With r2SCAN+rVV10, we obtain for SrCa2Te3 (Immm, #71) (at 300 K) a median mean free path Λ of thermal energy carriers of 42 nm, a median speed of heat-carrying phonons of 1.9 km s⁻¹ and a median lifetime of the phonons responsible for heat conduction of 19 ps.